Calculated properties

single In adatom at an A step (with a square microfacet) of Re(0001); r2SCAN+rVV10; E$_{step}$ − E$_{terrace}$ (adatom at the lower step edge) -0.794 eV
single Mn adatom at an A step (with a square microfacet) of Al(111); RPBE (remark: the adatom is metastable, as it's lower once it enters or rearranges the surface); E$_{step}$ − E$_{terrace}$ (adatom at the lower step edge) -0.898 eV